{"formula": "alpha-quartz SiO2", "sg": "P3_221", "case": "complex of carbon at the silicon position and boron at the silicon position, charge 0, spin 1/2, about C1 symmetry, nucleus: O with 2 Si at 1.60 to 1.62 Å, 2.55 Å from the atom with the most spin", "xc": "r²SCAN on HSE06 geometries", "remark": "in a test radical the isotropic part was over 25% off the all-electron value", "Fermi contact hyperfine coupling a_iso of ¹⁷O [MHz]": -20.2, "¹⁷O dipolar hyperfine coupling T (A∥ = a_iso + 2T) [MHz]": -6.26}